Calculated properties

Task: estimate the PBEsol on HSE06 geometries result for Cl on O's site in monoclinic ZrO2 (P21/c) (charge +2, spin 1/2, on the O site with 3 Zr at a mean 2.09 Å, about C1 symmetry, nucleus: Zr with 7 O at 2.06 to 2.30 Å and 1 Cl at 2.95 Å, 2.19 Å from the atom with the most spin) (remark: this charge is never the stable one; the isotropic part lacks core polarization).
Answer: axial ⁹¹Zr hyperfine coupling b (A∥ = a + 2b) 0.19 MHz